First-principles data

| Crystal | Symmetry | Theory | Bulk modulus B_0 [GPa] | experiment |
|---|---|---|---|---|
| strontium arsenide | P-3m1 | vdW-DF3-opt2 | 35 | - |
| Lu4 N2 Se1 Te2 | C2/m | GGA-PBEsol | 69 | - |
| As2 Be1 Cd1 Sb2 Sn2 | Fmm2 | GGA-PBEsol | 53 | - |
| calcium oxide | P6_3/mmc | GGA-PBEsol | 93 | CaO (rocksalt, Fm-3m): bulk modulus = 105.9 GPa |
| Al1 As4 B1 Ga2 | R3m | PET-OMAD-S (machine-learned potential) | 76 | - |
| Al3 Ir1 Rh2 | P4/mmm | GGA-PBEsol | 224 | - |
| Ge1 Si3 Sn1 | R3m | GGA-PBEsol | 71 | - |
| Cs5AgI4 | I4/mmm | PET-MAD-S 1.6 (machine-learned potential) | 8 | - |
| Ag1 Al4 Cu1 | P3m1 | GGA-PBEsol | 99 | - |
| Ba1 Cd1 Se2 | P6_3/mmc | GGA-PBEsol | 52 | - |
| Ga1 Pd1 Ru1 Ti1 | I-4m2 | PET-OMat-S (machine-learned potential) | 182 | - |
| Mo2 Si4 Ta1 Ti1 | Pm | GGA-PBEsol | 204 | - |